Within r2SCAN meta-GGA, Cu7V [#225] is found to have an average volume per atom of 12 Å³/atom.
Within DFT (PBEsol), Cd3MgS6Zn2 [#156] (-3% (11-20) biaxial strain, out-of-plane dimension fixed) is found to have an orientationally averaged effective hole mass (harmonic average) of 0.513 m_0 and a mean biaxial stress (tension positive) of -4.997 GPa.
Cl8KNa2Pb2 [#2] was studied in r2SCAN meta-GGA (remark: doubtful: the average over energy may be far from the value at the Fermi level itself, and can even change the other way), where its density of states N(E) averaged over approximately E_F ± 0.4 eV equals 0.280 states/eV per atom.
Fe3Ir2PdNi6 [Pmm2] was studied in HSEsol, where its density of states N(E) averaged over approximately E_F ± 0.4 eV equals 0.276 states/eV per atom, its degree of spin polarisation around E_F equals 5.98 % and its largest single-site spin moment (m_max) equals 3.561 Bohr magnetons.
GaNi5P [#123] was studied in DFT (PBEsol), where its density of states N(E) averaged over approximately E_F ± 0.2 eV equals 0.179 states/eV per atom, its Hill shear modulus equals 99.79 GPa, its aggregate Young's modulus Y (VRH) equals 258.7 GPa, its single-crystal elastic constant C11 equals 318.9 GPa, its single-crystal elastic constant C12 equals 163.1 GPa and its single-crystal elastic constant C13 equals 154.4 GPa.
Within LDA (VWN), Ga3AlSe3S [P3m1] is found to have a calculated band gap of 1.0 eV.
Ag2Al2Sr [#129] was studied in PET-MAD-S 1.6 (machine-learned potential), where its lowest optical-branch frequency at the BZ center (negative for an imaginary mode) equals 63.21 cm⁻¹.
Cd2MnO3 [#164] was studied in HSE06 hybrid DFT, where its largest single-site spin moment (m_max) equals 4.570 Bohr magnetons.
Within MACE-MPA-0 (machine-learned potential), AgTi [#221] is found to have a Hill shear modulus of 27.07 GPa, an aggregate Young's modulus Y (VRH) of 74.58 GPa, a single-crystal elastic constant C11 of 108.8 GPa, a single-crystal elastic constant C12 of 98.24 GPa, a single-crystal elastic constant C44 of 66.97 GPa and a Poisson's ratio from the Hill-averaged bulk and shear moduli of 0.378.
cubic Cu5Lu (at the lattice parameters of UCu5) was studied in r²SCAN-L, where its density of states N(E) averaged over approximately E_F ± 0.2 eV equals 0.580 states/eV per atom.
Within MACE-MPA-0 (machine-learned potential), GdNiIn4Ge2 [R-3m] is found to have an average volume per atom of 23 Å³/atom.
Within DFT (PBEsol), Mg2Pb2Se5Sn [#107] is found to have an orientationally averaged effective hole mass (harmonic average) of 0.176 m_0.
Within BEEF-vdW, B7N5P2 [R3m] (+1.5% biaxial strain in the (11-20) plane) is found to have a density of states N(E) averaged over approximately E_F ± 0.4 eV of 0.052 states/eV per atom.
Within r2SCAN meta-GGA, Ga5Ni2RuTi2 [#123] is found to have a calculated band gap of 0.0 eV.
As2Mg2O8Sr [#147] was studied in MACE-MPA-0 (machine-learned potential), where its single-crystal elastic constant C44 equals 18.84 GPa, its Poisson's ratio from the Hill-averaged bulk and shear moduli equals 0.338, its longitudinal sound velocity v_l (polycrystalline) equals 5.470 km s⁻¹, its isotropic aggregate V_S equals 2.706 km s⁻¹ and its Debye temperature (elastic) equals 356.6 K.
Within r²SCAN+rVV10, Mo2NbSe2Te4 [P3m1] is found to have a density of 6.957 g/cm³, a mean nearest-neighbor separation of 2.684 angstrom, a lattice parameter a of 3.517 angstrom, a lattice parameter c of 21.24 angstrom and an average of the 6 shortest interatomic distances from the Nb site of 2.614 angstrom.
Within r2SCAN meta-GGA, CdO6Sc2Si [#146] is found to have an E_form of -3.0 eV/atom.
Pd6SbSc [#123] (-1.2% biaxial strain parallel to (100)) was studied in DFT (PBEsol), where its average volume per atom equals 15 Å³/atom.
K4NbO12Ta3 [#229] was studied in DFT (PBEsol) (remark: doubtful), where its orientationally averaged effective hole mass (harmonic average) equals 1.449 m_0.
indium vanadate-III (+1% biaxial strain parallel to (001)) was studied in r2SCAN meta-GGA, where its CBM effective mass equals 2.38 m_0.
Al2C2Ta [#12] (Immm configuration) was studied in PET-OMAD-S (machine-learned potential), where its average volume per atom equals 12 Å³/atom.
BeCd4STe4 [#160] was studied in PET-OMAD-S (machine-learned potential), where its Hill shear modulus equals 16.28 GPa, its aggregate Young's modulus Y (VRH) equals 43.67 GPa, its single-crystal elastic constant C11 equals 67.33 GPa, its single-crystal elastic constant C12 equals 32.71 GPa, its single-crystal elastic constant C13 equals 31.94 GPa and its single-crystal elastic constant C33 equals 86.93 GPa.
Within SG4, Ru3Si3WZr2 [#38] (-1.5% biaxial strain parallel to (001)) is found to have a density of states N(E) averaged over approximately E_F ± 0.2 eV of 0.539 states/eV per atom, an elastic strain energy of 8.309 meV/atom and a mean biaxial stress (tension positive) of -6.138 GPa.
chalcopyrite silver aluminium sulfide (-1% biaxial strain parallel to (100)) was studied in BEEF-vdW, where its calculated band gap equals 2.1 eV. In the lab, unstrained AgAlS2 (chalcopyrite, I-42d) shows a band gap of 3.13 eV.